Calculated properties

1. AgAsMg [P4/nmm]: DFT-LDA (remark: doubtful: it includes the strain energy of another functional's geometry) energy of formation -0.29 eV/atom
2. Ga4PSb3 [P-43m], under uniaxial strain of -1.5% in the [111] direction: r2SCAN meta-GGA volume 26.2 Å³/atom